First-principles data

* cesium magnesium tribromide in P6₃/mmc, hexagonal, (101̄0) facet, film 19.6 angstroms in thickness: PBEsol+D3(BJ) EA 1.22 eV
* Ga3Al2P3Sb2 in Imm2, (100) surface, 6.1 Å film: hybrid DFT (HSE06) EA 4.72 eV
* HfSnS₄ in P2₁/m, monoclinic, isolated sheet, 2-layer stack: HSE06+D3 EA 5.01 eV
* Sr3As2 in P-3m1, (0001) surface, 6.7 Å film: DFT (PBEsol) EA 1.98 eV
* YScCS in R3m, rhombohedral, (112̄0) facet, film 5.3 angstroms in thickness: WC EA 2.72 eV
* ordered AlAs₀.₅Sb₀.₅ in Pmc2₁, orthorhombic, (010) facet, film 7.2 angstroms in thickness: DFT (PBEsol) EA 4.13 eV
* BaCuCoF₆ in C2, monoclinic, (100) facet, film 11.2 angstroms in thickness: DFT (PBEsol) EA 5.40 eV
* Hf2TiS5Se in Cm, sheet, 1 layer: DFT (LDA) EA 5.72 eV
* ordered Mg₀.₄Cd₀.₂Zn₀.₄Se in Imm2, orthorhombic, (100) facet, film 4.1 angstroms in thickness: hybrid DFT (HSE06) EA 3.13 eV
* LiUN₂ in I4₁/amd, tetragonal, (001) facet, film 5.5 angstroms in thickness: DFT (r2SCAN) EA 1.68 eV
* Hf₂N₂Se in P6₃/mmc, hexagonal, (112̄0) facet, film 7.2 angstroms in thickness: MS-PBEl EA 4.18 eV
* calcium zirconium oxide in R3c, rhombohedral, (112̄0) facet, film 5.6 angstroms in thickness: HSEsol EA 1.78 eV
* ordered Mg₀.₅Cd₀.₅S₀.₇₅Se₀.₂₅ in Cm, monoclinic, (010) facet, film 6.2 angstroms in thickness: DFT (PBEsol) EA 3.64 eV
* BiAlTe₃ in P2₁/m, monoclinic, (001) facet, film 21.4 angstroms in thickness: DFT (r2SCAN) EA 4.00 eV
* RaSr₂S₃ in P3̄m1, trigonal, (112̄0) facet, film 8.7 angstroms in thickness: hybrid DFT (HSE06) EA 1.64 eV
* RbScTe₂ in R3̄m, rhombohedral, (112̄0) facet, film 4.3 angstroms in thickness: hybrid DFT (HSE06) EA 2.57 eV
* NaBeP in P4/nmm, tetragonal, (100) facet, film 13.1 angstroms in thickness: DFT (r2SCAN) EA 2.05 eV
* Sb4STe5, sheet: rev-vdW-DF2 (remark: doubtful) EA 4.35 eV
* CaAgBi in P6₃mc, hexagonal, (101̄0) facet, film 4.2 angstroms in thickness: DFT (LDA) EA 3.86 eV
* WMoSSe3 in P2/m, sheet, 1 layer: r²SCAN+rVV10 (remark: doubtful) EA 3.72 eV
* Li₂AgAsS₄ in I4̄2m, tetragonal, (100) facet, film 11.1 angstroms in thickness: DFT (r2SCAN) EA 4.59 eV
* La₂OSe₂ in Cmc2₁, orthorhombic, (100) facet, film 8.3 angstroms in thickness: HISS+SOC EA 2.24 eV
* LaTlSeTe in R3m, rhombohedral, (112̄0) facet, film 4.5 angstroms in thickness: MVS EA 2.61 eV
* ordered CdS₀.₄Se₀.₆ in Imm2, orthorhombic, (100) facet, film 8.5 angstroms in thickness: hybrid DFT (HSE06) EA 4.01 eV